Calculated properties

MACE-MPA-0+D3(BJ) (machine-learned potential) predicts that Al3Hg2InTe8 (C2, #5) has an E_form of -0.30 eV/atom. DFT (PBEsol) gives AgCuIn2S4 (Ama2, #40) an E_form of -0.42 eV/atom.